Computed values

We ran r2SCAN+rVV10 on CuHg2GaSe4(110) surface (#82) (Se-terminated, with CuHg beneath) and found that its vacuum work function is 5.25 eV.
We ran DFT (r2SCAN) on a small electron polaron in Pb5ZrTi4O15 (#35) and found that its polaron binding energy is 0.06 eV, its depth of the level below the bottom of the conduction band is 0.47 eV and its lattice distortion energy is 0.41 eV.
We ran DFT (r2SCAN) on the (001) surface of Ir3Si (I4/mcm) (ending in IrSi over 2 Ir) and found that its vacuum work function is 4.73 eV.
We ran PBE0 on the Zr_Al–C_O center in alpha-Al2O3 (#167) (remark: C_O–Zr_Al(+4) may not be converged; the host may rearrange around C_O–Zr_Al(+4)) and found that its (3+/4+) charge transition level above the VBM is 1.93 eV.
We ran DFT (r2SCAN) on a configurationally random alloy of LaCo1.5Rh0.5Ge2 (#139) and found that its volume per atom is 17.7 Å3/atom.
When the (010) surface of Mg2AsN3 (Cmc21) (ending in N over Mg2As, from the bulk band edges) is calculated with DFT (r2SCAN), the ionization potential is 5.30 eV.
When O_N in Al7BN8 (#8) (Wyckoff 2a (0.42, 0, 0.67), at the chemical potential limit that most favors the defect) is calculated with r2SCAN with HSE06 band edges (remark: further charges may be stable), the E_form at the VBM (q = +1) is -3.25 eV.
We ran DFT (r2SCAN) on Mg2CoCr3S8(01-12) surface (#166) (terminated by half a plane of Cr, with 2 S beneath) and found that its shift of the outer Cr atoms toward the vacuum, relative to the slab midplane is -0.68 angstrom.
When TiSnO4(010) surface (#65) (O-terminated, with TiSnO2 beneath, from the bulk band edges) is calculated with DFT (r2SCAN), the ionization potential is 7.50 eV.
When Na2ZrBr6 (P-31m) is calculated with hybrid DFT (HSE06), the calculated energy band gap of an isolated layer is 4.20 eV.
We ran DD-RSH-CAM on N on Se's site in Rb2CuTaSe4 (Fddd) (remark: further charges may be stable) and found that its (−/0) charge transition level above the VBM is 2.06 eV and its (−/0) charge transition level below the CBM is 1.78 eV.
We ran DFT (r2SCAN) on Zr8C2N(100) surface (#12) (Zr-terminated, with Zr3C beneath) and found that its surface energy σ is 1.76 J m-2.
We ran DFT (r2SCAN) on a random alloy of ZrGe0.35Si0.65O4 (I41/a) and found that its E_mix is 3.9 meV/atom, its Ω (regular solution model) is 0.103 eV per shared site, its calculated density is 5.46 g/cm^3 and its relative volume of mixing ΔV_mix/V_Vegard is 0.1 %.
When Zr5Sn3P(10-11) surface (#193) (ZrSn-terminated, with ZrSn and Zr beneath) is calculated with DFT (r2SCAN), the vacuum work function is 3.80 eV.
We ran r2SCAN on a learned potential's paths on V migration by the vacancy mechanism in A15 V3Si (Pm-3n) (path: the easiest) and found that its Em is 0.52 eV.
When the (11-20) surface of Ni2Ta9S6 (P-62m) (ending in half a plane of S over Ta (out of Ta2S), S, half a plane of S and 2 Ta and, on the other side, ending in half a plane of S over TaS (out of Ta2S), 2 Ta, half a plane of S and Ta) is calculated with DFT (r2SCAN), the mean surface energy γ is 1.44 J m-2 and the mean tensile surface stress τ (in-plane average) is -0.9 N/m.